Computed values

[r2SCAN with HSE06 band edges] chalcopyrite BeGeP2, Ge_{P} defect: unpaired electrons (charge +1) = 0.00, unpaired electrons (charge 0) = 1, unpaired electrons (charge -1) = 0.00
[r2SCAN+rVV10 with HSE06 band edges] tetragonal MgIn2SnAs4 (space group No. 121), V_{In} defect (remark: further charges may be stable): unpaired electrons (charge +1) = 0.00, unpaired electrons (charge 0) = 1, unpaired electrons (charge -3) = 0.00
[r2SCAN+rVV10 with HSE06 band edges] tetragonal Ba13Sn8Si6As22 (space group No. 121), V_{Si} defect, site 4d at 0 0.5 0.25 (remark: further charges may be stable): unpaired electrons (charge +2) = 0.00, unpaired electrons (charge +1) = 1, unpaired electrons (charge -2) = 0.00, unpaired electrons (charge -4) = 0.00
[r2SCAN with HSE06 band edges] AgInW2O8 (space group P2/c), Ni on In's site: unpaired electrons (charge -1) = 2
[r2SCAN with HSE06 band edges] melilite-type Sr2ZnSi2O7, Li_{Sr} defect (remark: further charges may be stable): unpaired electrons (charge 0) = 1, unpaired electrons (charge -1) = 0.00
[r2SCAN with HSE06 band edges] rhombohedral Al3O3N (space group No. 166), N_{i} defect (remark: further charges may be stable): unpaired electrons (charge +3) = 0.00, unpaired electrons (charge +2) = 1, unpaired electrons (charge +1) = 2, unpaired electrons (charge 0) = 1, unpaired electrons (charge -1) = 0.00, unpaired electrons (charge -3) = 0.00
[r2SCAN with HSE06 band edges] BaSr2GaO4F (space group I4/mcm), V on Ga's site (remark: further charges may be stable): unpaired electrons (charge +2) = 0.00, unpaired electrons (charge +1) = 1, unpaired electrons (charge 0) = 2, unpaired electrons (charge -1) = 3
[r2SCAN with HSE06 band edges] orthorhombic BaGe2O5 (space group No. 64), Ba_{i} defect: unpaired electrons (charge +2) = 0.00, unpaired electrons (charge +1) = 1, unpaired electrons (charge 0) = 0.00
[r2SCAN with HSE06 band edges] double perovskite Ba2YSbO6, Si_{Sb} defect (remark: further charges may be stable): unpaired electrons (charge 0) = 1, unpaired electrons (charge -1) = 0.00
[r2SCAN with HSE06 band edges] tetragonal MgBeSi2P4 (space group No. 82), Al_{Si} defect, site 2d at 0 0.5 0.75: unpaired electrons (charge 0) = 1, unpaired electrons (charge -1) = 0.00
[r2SCAN with HSE06 band edges] monoclinic Mg5ZnO6 (space group No. 12), Mg_{i} defect (remark: further charges may be stable): unpaired electrons (charge +2) = 0.00, unpaired electrons (charge +1) = 1
[r2SCAN with HSE06 band edges] orthorhombic TeO2 (space group No. 43), C_{O} defect: unpaired electrons (charge +4) = 0.00, unpaired electrons (charge +3) = 1, unpaired electrons (charge +2) = 0.00, unpaired electrons (charge 0) = 0.00, unpaired electrons (charge -2) = 0.00
[r2SCAN with HSE06 band edges] orthorhombic Sr2ZnPdO5 (space group No. 36), La_{Sr} defect, site 4a at 0 0.13 0.37 (remark: further charges may be stable): unpaired electrons (charge +1) = 0.00, unpaired electrons (charge 0) = 1
[r2SCAN with HSE06 band edges] LiBa2ReN4 (space group P21/m), Mo on Re's site: unpaired electrons (charge +3) = 0.00, unpaired electrons (charge +1) = 0.00, unpaired electrons (charge 0) = 1, unpaired electrons (charge -1) = 0.00
[r2SCAN with HSE06 band edges] ilmenite-type MgSnO3 (space group R-3), Sn vacancy: unpaired electrons (charge -3) = 1, unpaired electrons (charge -4) = 0.00
[r2SCAN with HSE06 band edges] monoclinic RbBaScSi3O9 (space group No. 14), V_{Ba} defect (remark: further charges may be stable): unpaired electrons (charge -1) = 1, unpaired electrons (charge -2) = 0.00
[r2SCAN with HSE06 band edges] low-BaSi2O5, V_{Ba} defect: unpaired electrons (charge -1) = 1, unpaired electrons (charge -2) = 0.00
[r2SCAN with HSE06 band edges] monoclinic IrP2 (space group No. 14), V_{P} defect, site 4e at 0.34 0.62 0.13 (remark: further charges may be stable): unpaired electrons (charge +1) = 0.00, unpaired electrons (charge 0) = 1, unpaired electrons (charge -1) = 2
[r2SCAN with HSE06 band edges] monoclinic HfTiO4 (space group No. 13), V_{Ti} defect: unpaired electrons (charge +4) = 2, unpaired electrons (charge +2) = 0.00, unpaired electrons (charge +1) = 1, unpaired electrons (charge 0) = 0.00, unpaired electrons (charge -4) = 0.00
[r2SCAN with HSE06 band edges] monoclinic La3AgO6 (space group No. 10), Eu_{La} defect, site 2n at 0.39 0.5 0.23 (remark: further charges may be stable): unpaired electrons (charge +1) = 5, unpaired electrons (charge 0) = 6
[r2SCAN with HSE06 band edges] orthorhombic Ca2Si (space group No. 62), Ni_{Ca} defect, site 4c at 0.15 0.25 0.58: unpaired electrons (charge 0) = 2, unpaired electrons (charge -1) = 1
[r2SCAN with HSE06 band edges] rhombohedral In6WO12 (space group No. 148), C_{O} defect, site 18f at 0.02 0.18 0.88 (remark: further charges may be stable): unpaired electrons (charge +4) = 0.00, unpaired electrons (charge +3) = 1
[r2SCAN with HSE06 band edges] scheelite-type SrCrO4, F_{O} defect (remark: further charges may be stable): unpaired electrons (charge +1) = 0.00, unpaired electrons (charge 0) = 1
[r2SCAN+rVV10 with HSE06 band edges] monoclinic Rb2AgAs3Se6 (space group No. 14), V_{Rb} defect, site 4e at 0.08 0.11 0.23: unpaired electrons (charge 0) = 1, unpaired electrons (charge -1) = 0.00